{"compound": "lithium niobate-type MgTiO₃", "method": "r2SCAN", "calculated smallest direct gap [eV]": 4.06, "experiment": "MgTiO3 (R-3): band gap 3.7 eV (298 K)"}
{"compound": "Sr₉Bi₂Te₆", "space_group": "C2/m, No. 12", "method": "HSE06", "calculated smallest direct gap [eV]": 0.64}